Computed values

- hexagonal RuNbZrC in No. 187, tantalum substituting for niobium (TaNb), 1 in 8: DFT (r2SCAN) substitutional energy -0.2 eV
- tetragonal ZnHg₂CdS₄ in No. 121: DFT-PBEsol orientationally averaged effective hole mass (harmonic average) 0.126 m_e, GH 19.78 GPa, Young's modulus E in the Hill approximation 53.86 GPa, elastic tensor component C11 80.48 GPa, elastic tensor component C12 57.65 GPa
- monoclinic Pt₇PdTe₁₂ in No. 6: PET-OMat-S (machine-learned potential) heat of formation -0.4 eV atom⁻¹
- tetragonal HfGeO₄ in No. 125, (100) slab, 5.1 Å film: SevenNet-0 (machine-learned potential) surface formation energy 0.7 J m-2
- rhombohedral TiNb₂Ta₂C₅ in No. 160, vanadium substituting for niobium (site 2 of 2), 1 in 8: DFT (r2SCAN) substitutional energy 0.6 eV
- hexagonal PtRh₃ in No. 194, neutral rhodium-on-platinum antisite (RhPt), 24-atom cell, Pt-rich: DFT-PBEsol energy of formation 0.0 eV
- Bi3InS6 in Cm, Si substituting for Bi (site 3 of 3), 1 in 9: rVV10 substitutional energy 0.8 eV
- monoclinic Ga₂RhRu₂Mn in No. 12: SevenNet-l3i5 (machine-learned potential) (remark: not the ground state) bulk modulus B0 211 GPa
- MgHg2SSe2 in Cmc21: DFT-PBEsol average electron effective mass 0.05 m_e
- PtTeCl2 in P-1: LDA+SOC calculated energy gap 1.0 eV
- monoclinic TiBr₂ in No. 12, neutral titanium self-interstitial (Tiᵢ), 36-atom cell: r2SCAN+D3(BJ) (remark: doubtful) net magnetic moment of the simulation cell (spin only) 4 μB
- rhombohedral CrAgTe₂ in No. 166, (11-20) slab, 5.9 Å film: DFT-PBEsol total magnetic moment per atom 0.8 μ_B/atom
- tetragonal Ru₂K₄OCl₁₀ in No. 139, selenium substituting for chlorine (SeCl) (1-fold site), 1 in 20: BEEF-vdW (remark: doubtful: it includes the strain energy of another functional's geometry) substitutional energy 2.1 eV
- LuAgTe2 in P-421m: hybrid DFT (HSE06) volume 29 Å^3/atom
- Bi5S8 in F-43m, neutral Bi vacancy (6-fold site), 26-atom cell, Bi-rich: hybrid DFT (HSE06) (remark: doubtful: it includes the strain energy of another functional's geometry) energy of formation 4.0 eV
- tetragonal ZnAgPS₄ in No. 82: LMBJ average electron effective mass 2.06 m_e
- tetragonal Pd₄BaGe₄ in No. 87: hybrid DFT (HSE06) (remark: doubtful: it includes the strain energy of another functional's geometry) heat of formation -0.6 eV atom⁻¹
- tetragonal In₅FeY in No. 123, neutral yttrium-on-iron antisite (YFe), 28-atom cell, from the pure elements: DFT-PBEsol energy of formation 0.9 eV
- WCr4Ga in F-43m, Pb substituting for Ga, 1 in 4: r2SCAN-L DOS within ~0.4 eV of EF 0.795 states/eV per atom
- TiFeP in P-62m: DFT-PBEsol DOS within ~0.2 eV of EF 0.762 states/eV per atom
- weissbergite (TlSbS2) in P-1, (100) surface, 8.6 Å film: hybrid DFT (HSE06) calculated direct gap Eg,dir 1.973 eV; vs experiment: bulk TlSbS2 (P-1): smallest direct gap = 1.69 eV (300 K, reflectivity)
- tetragonal SnC₅Si₂ in No. 82: DFT (r2SCAN) heat of formation 0.5 eV atom⁻¹
- monoclinic Ga₂Al₃N₃As₂ in No. 5: DFT (r2SCAN) heat of formation -0.7 eV atom⁻¹
- Co3Ni2Cu2 in R3m, Ir substituting for Co (next to 9 Co and 3 Ni), 16.7% Ir: EV93 DOS within ~0.4 eV of EF 1.011 states/eV per atom, DOS spin polarization near EF -58.65 %, net magnetic moment of the simulation cell (spin only) 11.48 μB, largest local magnetic moment (spin contribution) 1.765 μB
- orpiment (As₂S₃) in No. 14, bromine substituting for sulfur (BrS) (site 1 of 3), 1 in 24: MS1 (remark: doubtful: it includes the strain energy of another functional's geometry) substitutional energy 1.1 eV
- monoclinic SnHf₂Se₅Te in No. 8: HSE06+D3 unit-cell parameter a 14.66 Å, lattice constant b 3.805 Å, unit-cell parameter c 9.215 Å, mass density 6.736 g cm⁻³, mean nearest-neighbour (NN) spacing 2.660 Å, interaxial angle β in the conventional cell 106.8 °
- tetragonal YMg₂Sr in No. 123: MACE-MPA-0 (machine-learned potential) volume 31 Å^3/atom
- monoclinic ZnSeF in No. 5, (100) slab, 10.2 Å film: hybrid DFT (HSE06) EA 4.0 eV
- monoclinic HfY₅P₆ in No. 12: hybrid DFT (HSE06) (remark: doubtful: it includes the strain energy of another functional's geometry) heat of formation -1.8 eV atom⁻¹
- CaAg2SnS4 in I-42m: r2SCAN+D3(BJ)-ATM (remark: doubtful: it includes the strain energy of another functional's geometry) heat of formation -0.9 eV atom⁻¹
- rhombohedral LuH₂Br in No. 166, nanosheet, 1 layer: r2SCAN+D4+SOC heat of formation -1.3 eV atom⁻¹
- cubic IrNb₃ in No. 223, palladium substituting for niobium (PdNb), 1 in 24: r2SCAN+rVV10+SOC (remark: doubtful: it includes the strain energy of another functional's geometry) substitutional energy 0.6 eV